DFT results

[r2SCAN+rVV10 with HSE06 band edges] AlP(110)/rhombohedral Ga2O3(01-12): valence band lineup (film measured from the substrate) = 2.88 eV, conduction band lineup (film measured from the substrate) = 0.509 eV
[r2SCAN+rVV10] NdCuS2(001) covered by Bi2Se3(0001): work of separation (WoS) = 0.378 J/m^2, shortest film–substrate distance = 2.61 Å, interface dipole barrier = 0.379 eV
[HSE06 with spin–orbit coupling] InxGa1−xAs (x = 0.25)/In0.3125Al0.5625Ga0.125As heterojunction, strained to InP (001): conduction band lineup (second layer measured from the first layer) = 0.547 eV, valence band lineup (first layer measured from the second layer) = 0.321 eV, calculated band gap of the first layer = 0.609 eV, calculated band gap of the second layer = 1.48 eV
[r2SCAN with HSE06 band edges] Er3Si5 on Cd2SeTe(001) (remark: this method failed a lab check: a barrier's change between two contacts on one III–V crystal; this method failed a lab check: a barrier's change between two nitrides or other such compounds on Si or Ge; 4f levels left out): n-type Schottky barrier = -0.473 eV, p-type Schottky barrier = 1.57 eV
[DFT (r2SCAN)] WGe2 contact on Si(110): interface energy = 0.901 J/m^2
[r2SCAN+rVV10] InSbS3(001) covered by CuMnAs(001): shortest film–substrate distance = 2.22 Å, interface dipole barrier = -0.221 eV
[r2SCAN with HSE06 band edges] TiGe2 contact on Ge(001): n-type Schottky barrier = 0.609 eV, p-type Schottky barrier = 0.0434 eV
[r2SCAN+rVV10] LiSi2N3 (space group #36): shear modulus = 132 GPa, Young's modulus E = 314 GPa